Calculated properties

SrAuAl₄ [No. 63], (1 1 2) face
functional: r²SCAN
work function φ: 3.78 eV

Mg₅Cd₂Ga [No. 140], (1 0 1) face
functional: r²SCAN
work function φ: 3.84 eV

SrCu₂Ga₈ [No. 139], (0 0 1) face
functional: r²SCAN
work function φ: 2.76 eV

SnAs₂ [No. 58], (0 2 1) face
functional: r²SCAN
work function φ: 4.83 eV

ScMo2C2H [P-3m1], (01-12) surface
functional: r²SCAN
work function φ: 3.81 eV

ScTi4C4O [P42/m], (100) surface
functional: r²SCAN
work function φ: 2.70 eV

Lu₃SiSe₂ [No. 71], (1 5 0) face
functional: r²SCAN
work function φ: 3.06 eV

MnFe3Ga [P21/m], (10-3) surface
functional: r²SCAN
work function φ: 4.44 eV

KIn2Sb2 [R-3m], (01-18) surface
functional: r²SCAN+rVV10
work function φ: 3.48 eV

TaVNiB₂ [No. 44], (0 1 0) face, no spin
functional: r²SCAN
work function φ: 5.37 eV

NbMoSi₄P₈ [No. 6], (0 0 1) face
functional: r²SCAN+D4
work function φ: 5.60 eV

Li₂Pd₂H₃ [No. 65], (3 1 1) face
functional: r²SCAN
work function φ: 4.05 eV